| Compound | System | Theory | Result |
|---|---|---|---|
| first intermediate in the aqueous cleavage of the Ge-Ge bond of GeH(OH)2-GeH3 (a cluster model of germanium) by NH2O⁻ | 3 further explicit waters, etchant at 1 mol/L, associative path; at this point: adduct | ωB97M-V/SMD//B3LYP-D4 | Ge(central)–Ge(leaving) Wiberg index 0.92; IAO partial charge of the central Ge 1.03 e; IAO partial charge of the leaving germanium atom 0.21 e |
| intermediate in the aqueous oxidation of the Ge-Ge bond of Ge(OH)2F-GeH3 (a cluster model of germanium) by H2O2 | 3 further explicit waters, etchant at 1 mol/L, multistep oxidation; at this point: adduct | ωB97M-V/SMD//B3LYP-D4 | Ge(central)–Ge(leaving) Wiberg index 0.90; IAO partial charge of the central Ge 1.37 e; IAO partial charge of the leaving germanium atom 0.25 e |
| intermediate in the aqueous oxidation of the Ge-Ge bond of Ge(GeH3)2(OH)-GeH3 (a cluster model of germanium) by H2O2 with HF | 3 further explicit waters, etchant at 1 mol/L, its parts already together, multistep oxidation; at this point: adduct | ωB97M-V/SMD//B3LYP-D4 | Ge(central)–Ge(leaving) Wiberg index 0.96; IAO partial charge of the central Ge 0.39 e; IAO partial charge of the leaving germanium atom 0.30 e |
| the transition state in the aqueous cleavage of the Ge-Ge bond of Ge(GeH3)(OH)2-GeH3 (a cluster model of germanium) by HF | no further explicit waters, etchant at 1 mol/L, direct path with no adduct; at this point: Ge-F forms, Ge-Ge breaks and H transfer | ωB97M-V/SMD//B3LYP-D4 | Ge(central)–Ge(leaving) Wiberg index 0.35; IAO partial charge of the central Ge 1.16 e; IAO partial charge of the leaving germanium atom 0.38 e; Wiberg bond order of the Ge–F bond being formed 0.14 |